Relaxed structures from a DFT study of interstitial Cu at the P core of the Lomer edge dislocation in GaP (F-43m)

They can include metastable forms and reference structures, such as a clean host or a free molecule. Learned potentials proposed many of the starting structures, and made any amorphous part.

The defect in the dipole's cell (CuGa280P280, charge -3), relaxed in r2SCAN:
561
Lattice="19.1433 -19.3605 -1.9294 19.1434 19.3605 1.9258 0 0 15.4207" pbc="T T T"
Ga 27.39 -6.162 -0.054
Ga 19.195 -17.291 -0.003
P 21.206 -15.913 -0.004
P 17.411 -15.832 -0.002
Ga 19.667 -11.765 -0.004
Ga 23.493 -11.817 -0.016
Ga 15.907 -11.681 0.002
Ga 12.142 -11.527 0.006
P 25.48 -10.484 -0.028
P 21.597 -10.388 -0.008
P 10.204 -10.269 0.004
P 14.072 -10.273 0.003
P 17.817 -10.343 -0.001
Ga 8.292 -6.425 0.002
Ga 12.115 -6.425 0.002
Ga 15.866 -6.319 0
Ga 19.588 -6.226 -0.004
Ga 23.45 -6.219 -0.013
Ga 31.253 -6.115 -0.009
P 10.204 -5.169 0
P 6.459 -5.032 0.001
P 13.949 -5.032 0
P 17.647 -4.846 -0.002
P 21.456 -4.834 -0.003
P 25.34 -4.802 -0.014
P 33.328 -4.768 0.02
P 29.293 -4.712 -0.002
Ga 8.997 -1.196 -0.002
Ga 11.417 -1.195 -0.001
Ga 5.333 -0.792 -0.001
Ga 15.081 -0.791 -0.003
Ga 1.484 -0.71 0.001
Ga 18.932 -0.713 -0.005
Ga 22.811 -0.669 -0.002
Ga 35.893 -0.666 0.004
Ga 26.74 -0.618 0.016
Ga 31.992 -0.566 0.045
P 18.844 -18.629 1.93
Ga 17.611 -14.486 1.931
Ga 21.41 -14.549 1.925
P 23.414 -13.204 1.919
P 19.564 -13.123 1.927
P 15.838 -13.001 1.932
Ga 25.478 -9.052 1.897
Ga 10.204 -8.98 1.931
Ga 14.063 -8.982 1.93
Ga 17.821 -9.004 1.927
Ga 21.602 -8.997 1.92
Ga 29.337 -9.032 1.906
P 8.271 -7.716 1.93
P 12.136 -7.716 1.929
P 15.94 -7.635 1.928
P 19.682 -7.598 1.924
P 23.525 -7.624 1.917
P 27.378 -7.614 1.882
Ga 10.206 -3.89 1.928
Ga 6.583 -3.724 1.928
Ga 13.83 -3.724 1.927
Cu 28.641 -3.642 1.87
Ga 17.442 -3.488 1.926
Ga 21.237 -3.455 1.925
Ga 25.117 -3.388 1.912
P 8.454 -2.435 1.927
P 11.958 -2.436 1.927
P 4.936 -2.13 1.928
P 15.478 -2.13 1.926
P 19.246 -2.065 1.924
P 23.062 -2.025 1.93
P 27.006 -1.988 1.909
P 35.638 -2.023 1.935
Ga 7.872 1.833 1.923
Ga 12.548 1.833 1.923
Ga 3.905 2.018 1.925
Ga 16.516 2.016 1.923
Ga 20.373 2.064 1.923
Ga 24.138 2.128 1.923
Ga 34.59 2.158 1.917
Ga 27.708 2.528 1.946
Ga 31.003 2.538 1.949
P 10.209 2.985 1.921
P 6.005 3.331 1.922
P 14.414 3.331 1.922
P 18.359 3.445 1.924
P 22.167 3.51 1.922
P 25.763 3.746 1.931
P 32.947 3.757 1.934
P 29.352 4.092 1.937
Ga 8.271 7.413 1.912
Ga 12.14 7.417 1.914
Ga 16.056 7.553 1.918
Ga 19.887 7.595 1.925
Ga 23.647 7.676 1.928
Ga 27.409 7.833 1.931
P 10.204 8.873 1.91
P 14.065 8.891 1.912
P 17.954 8.976 1.926
P 21.736 9.017 1.927
P 25.48 9.087 1.929
Ga 23.684 13.042 1.927
Ga 19.957 13.137 1.927
Ga 16.08 13.164 1.933
P 18.089 14.533 1.933
P 21.902 14.515 1.928
Ga 33.554 -3.353 1.951
P 31.797 -1.807 2.01
Ga 29.524 -1.822 3.308
Ga 23.499 -11.808 3.848
P 25.486 -10.469 3.842
Ga 23.446 -6.212 3.846
Ga 27.367 -6.185 3.82
Ga 31.247 -6.132 3.804
P 25.327 -4.79 3.844
P 29.269 -4.787 3.752
Ga 26.682 -0.607 3.838
Ga 10.208 4.456 3.848
Ga 6.162 4.717 3.85
Ga 14.254 4.717 3.849
P 8.252 5.969 3.846
P 12.163 5.97 3.846
Ga 14.058 10.329 3.837
P 12.142 11.769 3.825
Ga 19.197 -17.29 3.862
P 21.209 -15.912 3.855
P 17.421 -15.821 3.871
Ga 19.67 -11.761 3.855
Ga 15.909 -11.679 3.86
Ga 12.143 -11.528 3.862
P 21.6 -10.385 3.851
P 10.204 -10.27 3.859
P 14.072 -10.273 3.859
P 17.819 -10.342 3.856
Ga 8.293 -6.426 3.857
Ga 12.115 -6.426 3.857
Ga 15.864 -6.32 3.856
Ga 19.583 -6.227 3.852
P 10.204 -5.17 3.856
P 6.46 -5.033 3.856
P 13.948 -5.033 3.855
P 17.643 -4.847 3.854
P 21.447 -4.833 3.85
P 33.335 -4.768 3.863
Ga 9 -1.196 3.855
Ga 11.418 -1.196 3.855
Ga 5.344 -0.791 3.855
Ga 15.077 -0.79 3.853
Ga 1.509 -0.707 3.859
Ga 18.923 -0.71 3.852
Ga 22.79 -0.659 3.855
Ga 35.947 -0.66 3.86
Ga 32.201 -0.477 3.914
P 7.441 0.516 3.853
P 12.979 0.515 3.852
P 3.551 0.674 3.856
P 16.874 0.671 3.852
P 20.737 0.724 3.854
P 24.593 0.819 3.853
P 34.209 0.889 3.885
P 28.235 1.233 3.863
P 30.5 1.251 3.871
Ga 18.149 4.812 3.852
Ga 21.955 4.861 3.853
Ga 25.659 5.066 3.859
Ga 33.045 5.074 3.863
Ga 29.349 5.336 3.863
P 16.143 6.16 3.85
P 19.999 6.231 3.852
P 23.722 6.353 3.855
P 27.417 6.553 3.858
P 31.281 6.554 3.86
Ga 17.942 10.371 3.853
Ga 21.729 10.357 3.854
Ga 25.487 10.379 3.856
P 16.016 11.749 3.856
P 23.61 11.726 3.855
P 19.866 11.765 3.855
Ga 18.319 15.911 3.86
Ga 22.114 15.873 3.856
P 20.314 17.301 3.858
Ga 29.339 -3.183 5.598
P 18.814 -18.637 5.787
Ga 17.615 -14.479 5.8
Ga 21.41 -14.549 5.783
P 23.414 -13.204 5.777
P 19.567 -13.12 5.787
P 15.838 -12.998 5.79
Ga 10.204 -8.98 5.787
Ga 14.064 -8.981 5.787
Ga 17.822 -9.003 5.785
Ga 21.603 -8.997 5.78
Ga 25.482 -9.038 5.776
Ga 29.346 -9.027 5.767
P 8.271 -7.716 5.785
P 12.137 -7.716 5.785
P 15.941 -7.635 5.785
P 19.684 -7.597 5.781
P 23.526 -7.621 5.775
P 27.394 -7.595 5.769
Ga 10.207 -3.89 5.783
Ga 6.582 -3.724 5.784
Ga 13.833 -3.724 5.783
Ga 17.449 -3.486 5.78
Ga 21.253 -3.453 5.776
Ga 25.17 -3.364 5.765
Ga 33.537 -3.339 5.784
P 8.455 -2.435 5.782
P 11.96 -2.436 5.783
P 4.934 -2.13 5.782
P 15.482 -2.13 5.78
P 19.255 -2.062 5.779
P 23.087 -2.03 5.777
P 35.626 -2.023 5.781
P 27.039 -1.917 5.78
P 31.724 -1.843 5.809
Ga 7.872 1.834 5.78
Ga 12.548 1.834 5.78
Ga 3.907 2.019 5.784
Ga 16.515 2.018 5.78
Ga 20.372 2.067 5.783
Ga 24.134 2.131 5.784
Ga 34.602 2.178 5.829
Ga 27.706 2.53 5.782
Ga 30.999 2.547 5.789
P 10.209 2.986 5.777
P 6.006 3.333 5.779
P 14.414 3.332 5.778
P 18.357 3.447 5.782
P 22.163 3.516 5.785
P 25.76 3.749 5.787
P 32.946 3.763 5.795
P 29.347 4.099 5.792
Ga 8.271 7.419 5.774
Ga 12.139 7.422 5.774
Ga 16.053 7.558 5.779
Ga 19.887 7.596 5.781
Ga 23.646 7.677 5.784
Ga 27.41 7.832 5.787
P 10.204 8.878 5.769
P 14.062 8.901 5.775
P 17.954 8.977 5.78
P 21.736 9.017 5.782
P 25.48 9.086 5.784
Ga 23.685 13.041 5.783
Ga 19.961 13.135 5.783
Ga 16.08 13.165 5.783
P 18.095 14.531 5.785
P 21.906 14.515 5.783
P 29.354 -4.638 7.625
Ga 19.182 -17.294 7.715
P 21.198 -15.917 7.709
P 17.405 -15.829 7.728
Ga 19.67 -11.76 7.715
Ga 23.497 -11.81 7.706
Ga 15.907 -11.678 7.718
Ga 12.141 -11.525 7.718
P 25.488 -10.472 7.701
P 21.601 -10.385 7.708
P 10.203 -10.268 7.715
P 14.071 -10.272 7.716
P 17.819 -10.341 7.713
Ga 8.293 -6.425 7.713
Ga 12.117 -6.425 7.712
Ga 15.87 -6.318 7.712
Ga 19.594 -6.225 7.708
Ga 23.461 -6.21 7.7
Ga 27.407 -6.114 7.673
Ga 31.295 -6.11 7.677
P 10.205 -5.17 7.711
P 6.46 -5.032 7.712
P 13.952 -5.033 7.711
P 17.652 -4.846 7.708
P 21.465 -4.832 7.703
P 25.352 -4.777 7.69
P 33.349 -4.766 7.7
Ga 8.998 -1.196 7.71
Ga 11.418 -1.196 7.71
Ga 5.334 -0.791 7.71
Ga 15.082 -0.791 7.708
Ga 1.487 -0.708 7.715
Ga 18.934 -0.711 7.708
Ga 22.819 -0.667 7.705
Ga 35.892 -0.658 7.712
Ga 26.723 -0.591 7.693
Ga 32.033 -0.566 7.728
P 7.436 0.514 7.707
P 12.981 0.513 7.707
P 3.539 0.672 7.712
P 16.881 0.669 7.707
P 20.752 0.718 7.709
P 24.613 0.817 7.716
P 34.123 0.851 7.746
P 28.238 1.254 7.711
P 30.486 1.259 7.712
Ga 10.209 4.455 7.705
Ga 6.162 4.717 7.707
Ga 14.254 4.718 7.706
Ga 18.149 4.812 7.709
Ga 21.951 4.864 7.713
Ga 25.656 5.069 7.713
Ga 33.043 5.079 7.722
Ga 29.347 5.338 7.718
P 8.252 5.968 7.702
P 12.163 5.971 7.702
P 16.143 6.16 7.707
P 19.997 6.234 7.711
P 23.719 6.356 7.712
P 27.415 6.554 7.716
P 31.279 6.556 7.718
Ga 14.056 10.343 7.701
Ga 17.946 10.368 7.709
Ga 21.73 10.356 7.711
Ga 25.488 10.379 7.712
P 16.021 11.749 7.709
P 23.611 11.726 7.711
P 12.136 11.794 7.685
P 19.867 11.764 7.711
Ga 18.31 15.911 7.709
Ga 22.11 15.875 7.71
P 20.309 17.304 7.712
P 18.792 -18.644 9.638
Ga 21.404 -14.553 9.635
Ga 17.611 -14.485 9.649
P 23.41 -13.21 9.629
P 19.563 -13.123 9.642
P 15.835 -13.001 9.645
Ga 10.204 -8.978 9.643
Ga 14.065 -8.979 9.642
Ga 17.825 -9.001 9.64
Ga 21.608 -8.994 9.634
Ga 25.493 -9.028 9.621
Ga 29.351 -9.026 9.619
P 8.271 -7.714 9.641
P 12.137 -7.714 9.641
P 15.943 -7.633 9.64
P 19.689 -7.595 9.636
P 23.534 -7.616 9.629
P 27.415 -7.569 9.606
Ga 10.206 -3.889 9.638
Ga 6.575 -3.722 9.639
Ga 13.838 -3.722 9.638
Ga 17.467 -3.486 9.635
Ga 21.293 -3.454 9.631
Ga 25.239 -3.383 9.622
Ga 33.46 -3.375 9.636
Ga 29.356 -3.258 9.585
P 8.451 -2.436 9.637
P 11.962 -2.436 9.638
P 4.92 -2.132 9.637
P 15.494 -2.132 9.635
P 19.282 -2.067 9.633
P 23.147 -2.036 9.63
P 35.556 -2.029 9.636
P 27.156 -1.935 9.623
P 31.552 -1.921 9.645
Ga 7.868 1.831 9.635
Ga 12.55 1.831 9.634
Ga 3.899 2.016 9.639
Ga 16.52 2.015 9.634
Ga 20.381 2.061 9.637
Ga 24.142 2.125 9.642
Ga 27.702 2.532 9.634
Ga 31.009 2.537 9.634
P 10.209 2.982 9.632
P 6.002 3.33 9.634
P 14.417 3.33 9.632
P 18.363 3.443 9.636
P 22.169 3.513 9.641
P 25.76 3.751 9.641
P 32.949 3.758 9.648
P 29.353 4.089 9.643
Ga 8.274 7.417 9.629
Ga 12.141 7.42 9.63
Ga 16.054 7.559 9.633
Ga 19.887 7.596 9.639
Ga 23.647 7.677 9.641
Ga 27.409 7.834 9.643
P 10.207 8.878 9.625
P 14.062 8.903 9.628
P 17.954 8.977 9.638
P 21.736 9.017 9.64
P 25.48 9.088 9.641
Ga 23.685 13.042 9.639
Ga 19.961 13.137 9.639
Ga 16.094 13.158 9.637
P 18.093 14.533 9.637
P 21.904 14.515 9.637
Ga 34.584 2.148 9.665
P 25.488 -10.474 11.542
Ga 27.392 -6.142 11.541
Ga 31.307 -6.137 11.55
P 29.351 -4.671 11.529
P 12.141 11.798 11.541
Ga 19.178 -17.299 11.563
P 21.193 -15.921 11.56
P 17.386 -15.849 11.565
Ga 19.67 -11.76 11.565
Ga 23.496 -11.812 11.552
Ga 15.907 -11.679 11.57
Ga 12.141 -11.526 11.572
P 21.601 -10.385 11.559
P 10.204 -10.268 11.57
P 14.071 -10.272 11.569
P 17.818 -10.342 11.566
Ga 8.292 -6.424 11.568
Ga 12.117 -6.423 11.567
Ga 15.871 -6.317 11.566
Ga 19.597 -6.223 11.563
Ga 23.461 -6.211 11.557
P 10.205 -5.169 11.566
P 6.458 -5.031 11.567
P 13.952 -5.032 11.566
P 17.655 -4.845 11.564
P 21.47 -4.831 11.561
P 25.359 -4.78 11.554
P 33.336 -4.77 11.57
Ga 8.996 -1.196 11.564
Ga 11.417 -1.195 11.565
Ga 5.326 -0.793 11.565
Ga 15.089 -0.793 11.562
Ga 1.468 -0.713 11.567
Ga 18.947 -0.715 11.561
Ga 22.839 -0.677 11.562
Ga 35.862 -0.67 11.569
Ga 26.786 -0.61 11.566
Ga 31.913 -0.606 11.598
P 7.43 0.511 11.562
P 12.985 0.511 11.561
P 3.526 0.666 11.564
P 16.89 0.666 11.561
P 20.768 0.712 11.561
P 24.65 0.79 11.562
P 34.057 0.802 11.573
P 28.234 1.269 11.576
P 30.472 1.275 11.575
Ga 10.209 4.452 11.558
Ga 6.16 4.714 11.56
Ga 14.257 4.715 11.559
Ga 18.152 4.81 11.562
Ga 21.956 4.86 11.568
Ga 25.661 5.067 11.569
Ga 33.039 5.076 11.572
Ga 29.348 5.332 11.57
P 8.252 5.965 11.556
P 12.166 5.967 11.556
P 16.145 6.159 11.56
P 20.001 6.231 11.567
P 23.723 6.353 11.568
P 27.419 6.552 11.569
P 31.276 6.555 11.571
Ga 14.062 10.339 11.555
Ga 17.946 10.369 11.566
Ga 21.73 10.358 11.567
Ga 25.487 10.38 11.568
P 23.61 11.727 11.567
P 16.021 11.751 11.566
P 19.866 11.766 11.567
Ga 18.264 15.911 11.566
Ga 22.09 15.875 11.565
P 20.276 17.297 11.565
P 18.811 -18.638 13.494
Ga 21.405 -14.553 13.485
Ga 17.606 -14.491 13.488
P 23.409 -13.211 13.479
P 19.56 -13.127 13.488
P 15.835 -13.003 13.496
Ga 10.204 -8.979 13.497
Ga 14.064 -8.98 13.496
Ga 17.823 -9.002 13.493
Ga 21.603 -8.998 13.486
Ga 25.48 -9.047 13.466
P 8.271 -7.715 13.495
P 12.137 -7.715 13.495
P 15.941 -7.634 13.493
P 19.686 -7.596 13.489
P 23.527 -7.624 13.48
P 27.396 -7.606 13.452
Ga 10.205 -3.888 13.494
Ga 6.575 -3.722 13.494
Ga 13.836 -3.722 13.493
Ga 17.463 -3.486 13.491
Ga 21.286 -3.455 13.492
Ga 25.227 -3.39 13.495
Ga 33.457 -3.375 13.513
Ga 29.33 -3.306 13.519
P 8.45 -2.435 13.492
P 11.961 -2.436 13.492
P 4.92 -2.132 13.493
P 15.491 -2.132 13.491
P 19.278 -2.066 13.49
P 23.139 -2.037 13.493
P 35.556 -2.032 13.499
P 27.145 -1.948 13.496
P 31.544 -1.93 13.539
Ga 7.866 1.83 13.488
Ga 12.551 1.831 13.487
Ga 3.895 2.014 13.49
Ga 16.522 2.014 13.487
Ga 20.38 2.059 13.487
Ga 24.156 2.114 13.491
Ga 34.555 2.131 13.492
Ga 27.704 2.531 13.514
Ga 30.997 2.543 13.509
P 10.209 2.98 13.485
P 5.998 3.327 13.487
P 14.418 3.328 13.487
P 18.365 3.442 13.488
P 22.178 3.5 13.49
P 25.762 3.749 13.498
P 32.94 3.757 13.499
P 29.346 4.095 13.503
Ga 8.274 7.415 13.48
Ga 12.143 7.417 13.481
Ga 16.056 7.556 13.487
Ga 19.887 7.596 13.492
Ga 23.648 7.676 13.495
Ga 27.411 7.832 13.497
P 10.209 8.876 13.474
P 14.064 8.9 13.482
P 17.955 8.978 13.492
P 21.737 9.016 13.494
P 25.481 9.086 13.495
Ga 23.682 13.044 13.494
Ga 19.956 13.139 13.494
Ga 16.09 13.158 13.496
P 18.084 14.534 13.495
P 21.899 14.516 13.493
P 7.434 0.513 15.418
P 12.981 0.513 15.417
P 3.536 0.669 15.42
P 16.881 0.668 15.416
P 20.749 0.718 15.416
P 24.624 0.797 15.418
P 34.101 0.823 15.42
P 28.231 1.246 15.439
P 30.477 1.268 15.436
Ga 10.209 4.452 15.41
Ga 6.16 4.714 15.412
Ga 14.256 4.715 15.413
Ga 18.152 4.808 15.415
Ga 21.956 4.858 15.415
Ga 25.66 5.066 15.426
Ga 33.04 5.074 15.427
Ga 29.349 5.336 15.431
P 8.252 5.964 15.407
P 12.164 5.966 15.409
P 16.146 6.155 15.412
P 20.001 6.23 15.417
P 23.722 6.352 15.422
P 27.417 6.553 15.425
P 31.279 6.555 15.425
Ga 10.207 10.326 15.401
Ga 14.06 10.336 15.41
Ga 17.944 10.369 15.421
Ga 21.729 10.358 15.421
Ga 25.487 10.379 15.422
P 23.61 11.726 15.42
P 12.141 11.789 15.41
P 16.018 11.751 15.423
P 19.865 11.766 15.42
Ga 18.265 15.91 15.426
Ga 22.09 15.876 15.421
P 20.276 17.297 15.422
